Calculated properties

When the gas-phase oxidative addition Ir(MeCp) + HI → IrH(MeCp)I is calculated with CCSD(T)//ωB97X-D3(BJ) (remark: the same calculation in ωB97M-V missed its lab check on transition metals' reaction enthalpies; strong spin-orbit coupling is left out), the enthalpy of reaction at 298 K is -403.6 kJ/mol.
We ran ωB97M-V//PBE0-D3(BJ) on the gas-phase reaction YH3 + NH3 → YH2(NH2) + H2 (remark: not checked against measurements) and found that its reaction enthalpy at 298 K is -111.5 kJ/mol, its Gibbs energy change on reaction at 298 K and 1 bar is -107 kJ/mol, its Gibbs energy change on reaction at 500 K and 1 bar is -104 kJ/mol and its Gibbs energy change on reaction at 700 K and 1 bar is -102 kJ/mol.
We ran PBE0-D3(BJ)//ωB97X-D3(BJ) on the gas-phase reaction between SiH(CH<sub>3</sub>)<sub>3</sub> and atomic O yielding Si(CH<sub>3</sub>)<sub>3</sub> and OH by abstraction and found that its enthalpy of reaction at 298 K is -47.9 kJ/mol.
We ran RPBE//PBE0-D3(BJ) on the gas-phase reaction Hacac → CH3C(O)CHC(CH2)OH + H (Hacac: acetylacetone (enol)) (remark: not checked against measurements) and found that its reaction enthalpy at 298 K is 353.0 kJ/mol.
When the gas-phase reaction cyclo[CHCHCHCHCHCHCHCH] → cyclo[CCHCHCHCHCHCHCH] + H is calculated with r²SCAN-D4//PBE0-D3(BJ), the reaction enthalpy at 298 K is 365.0 kJ/mol.
When the gas-phase reaction MoOCl4 + H2 → Mo(O)HCl3 + HCl is calculated with PBE0-D3(BJ) (remark: not checked against measurements), the reaction enthalpy at 298 K is 43.5 kJ/mol and the entropy of reaction at 298 K and 1 bar is 42 J/(mol K).
When the gas-phase reaction CH3CCC(CH3)O → CH3C(O)CCCH2 + H is calculated with ωB97M-V//PBE0-D3(BJ) (remark: not checked against measurements), the reaction enthalpy at 298 K is 375.0 kJ/mol.
When the gas-phase protolysis Cu(iPr-amd) + HCl → CuCl + HiPr-amd (HiPr-amd: N,N'-diisopropylacetamidine, iPr-amd: N,N'-diisopropylacetamidinate) is calculated with PW6B95-D3(BJ)//ωB97X-D3(BJ) (remark: the same calculation in ωB97M-V missed its lab check on transition metals' reaction enthalpies), the enthalpy of reaction at 298 K is -69.4 kJ/mol.
We ran ωB97M-V//PBE0-D3(BJ) on the gas-phase reaction Al(hfac)(CH3)2 → Al(CF2C(O)CHC(CF3)O)(CH3) + CH3F (hfac: hexafluoroacetylacetonate) (remark: not checked against measurements) and found that its reaction enthalpy at 298 K is 143.6 kJ/mol.
When the gas-phase reaction Si3H8 → SiH3SiH + SiH4 is calculated with PBE0-D3(BJ), the reaction enthalpy at 298 K is 247.0 kJ/mol and the entropy of reaction at 298 K and 1 bar is 147 J/(mol K).
When the gas-phase conversion of NbF<sub>5</sub> to Nb(OOH)F<sub>4</sub> via protonolysis by H<sub>2</sub>O<sub>2</sub> with release of HF is calculated with CCSD(T)//ωB97X-D3(BJ) (remark: the same calculation in ωB97M-V missed its lab check on transition metals' reaction enthalpies), the enthalpy of reaction at 298 K is 0.2 kJ/mol.
When the gas-phase reaction TaF4(OtBu) → TaF4(OH) + Me2C=CH2 is calculated with PBE0-D3(BJ) (remark: not checked against measurements), the reaction enthalpy at 298 K is 90.6 kJ/mol and the entropy of reaction at 298 K and 1 bar is 180 J/(mol K).
When gas-phase HCl activation by Pt(CH<sub>3</sub>)<sub>2</sub> through oxidative addition to yield PtH(CH<sub>3</sub>)<sub>2</sub>Cl is calculated with PBE0-D3(BJ)//ωB97X-D3(BJ) (remark: the same calculation in ωB97M-V missed its lab check on transition metals' reaction enthalpies), the enthalpy of reaction at 298 K is -96.8 kJ/mol.
We ran r²SCAN-D4//ωB97X-D3(BJ) on the gas-phase ligand exchange Rh(MeCp)(chd) + AlH3 → RhH(chd) + AlH2(MeCp) (chd: 1,3-cyclohexadiene) (remark: not checked against measurements) and found that its enthalpy of reaction at 298 K is 149.5 kJ/mol.
We ran CCSD(T)//PBE0-D3(BJ) on the gas-phase reaction IrHF5 → IrF4 + HF (remark: not checked against measurements) and found that its reaction enthalpy at 298 K is -211.0 kJ/mol.
When the gas-phase reaction Al(C2H5)2(dmap) → Al(C2H5)2 + dmap (dmap: 1-dimethylamino-2-propoxide) is calculated with r²SCAN-D4//PBE0-D3(BJ) (remark: not checked against measurements), the reaction enthalpy at 298 K is 528.1 kJ/mol.